DFT results

compound  symmetry  system  method  density of states within about 0.4 eV of the Fermi level [states/eV per atom]
Nb2IrSi2  C2/m  neutral H in an interstitial position, 30 atoms/cell  HSE06  0.317
Hf5In2  P-1  Ga dopant on an In site, 1-in-8 replacement  HSE06  0.689
AuAg14Bi  Amm2  neutral Ag vacancy (site 3 of 7), 32 atoms/cell  r2SCAN  0.285
NbWS3Te  Pmm2  Ga substituting for W (10-fold site), 1 in 4  rVV10  0.341